First-principles data

Crystal; Space group; Theory; 3d-projected local density of states at the Fermi level per eV per nickel atom; 4s-projected local density of states at the Fermi level per eV per germanium atom; 4p-projected local density of states at the Fermi level per eV per germanium atom; 3p-projected local density of states at the Fermi level per eV per phosphorus atom
Ni₆Ge₂P; No. 189; DFT-r2SCAN; 0.21; 0.040; 0.17; 0.14